Simulation summary

orthorhombic Cs2SeF2Br2Cl2 [Fmmm, No. 69]
functional: r2SCAN
hole conductivity effective mass (directional harmonic mean): 2.260 m_e
Γ-point frequency of the computational cell's topmost phonon branch: 448.7 1/cm

orthorhombic Ga4CO4 [Cmc21, No. 36]
functional: r2SCAN
remark: doubtful
hole conductivity effective mass (directional harmonic mean): 0.854 m_e

tetragonal Sn4MgSeTe4 [I4mm, No. 107]
functional: HISS
remark: doubtful: the gap is so narrow that the bands may be inverted
hole conductivity effective mass (directional harmonic mean): 0.086 m_e

tetragonal CaSiAs2 [I-42d, No. 122]
functional: TM
hole conductivity effective mass (directional harmonic mean): 0.272 m_e

BaYO2Cl [P4mm]
functional: r2SCAN
remark: doubtful: two programs disagree under PBEsol
hole conductivity effective mass (directional harmonic mean): 4.431 m_e

LuAgF4 [P4/mmm]
functional: TASK
remark: doubtful
hole conductivity effective mass (directional harmonic mean): 8.087 m_e

orthorhombic Cu2Na2SSe [Amm2, No. 38]
functional: TASK
remark: doubtful
hole conductivity effective mass (directional harmonic mean): 0.570 m_e

orthorhombic Sc4GaN5 [Imm2, No. 44]
functional: PBEsol
hole conductivity effective mass (directional harmonic mean): 2.382 m_e
Voigt–Reuss–Hill shear modulus: 46.38 GPa
modulus of elasticity (Hill average): 126.4 GPa
polycrystalline Poisson's ratio ν (Hill average): 0.362
polycrystalline P-wave velocity: 7.420 km/s

tetragonal PdBa3O4 [I4/mmm, No. 139]
functional: r2SCAN
remark: doubtful
hole conductivity effective mass (directional harmonic mean): 2.033 m_e

NaAlS2 [R-3m]
functional: r2SCAN
hole conductivity effective mass (directional harmonic mean): 0.794 m_e

tetragonal BeCN2 [I-4m2, No. 119]
functional: optB86b-vdW
remark: doubtful
hole conductivity effective mass (directional harmonic mean): 0.769 m_e

rhombohedral Mo2SSe2Te [R3m, No. 160]
functional: MS0
hole conductivity effective mass (directional harmonic mean): 0.984 m_e

ZnTeO4 [P2/c]
functional: HISS
remark: doubtful
hole conductivity effective mass (directional harmonic mean): 1.569 m_e

cubic Zn3MgSe4 [P-43m, No. 215]
functional: rVV10
hole conductivity effective mass (directional harmonic mean): 0.262 m_e

monoclinic ZnCd2MgSO3 [Pm, No. 6]
functional: rMS-RPBEl
hole conductivity effective mass (directional harmonic mean): 0.489 m_e

rhombohedral HgMgLi2F6 [R3, No. 146]
functional: r2SCAN
remark: doubtful
hole conductivity effective mass (directional harmonic mean): 3.610 m_e